Simulation summary

Formula; Symmetry; Functional; Result
TiCu2Si; P4/mmm; SevenNet-l3i5 (machine-learned potential); volume per atom 13.4 Å³/atom
monoclinic MgCuF4; P21/c; PBEsol; E_form -2.49 eV/atom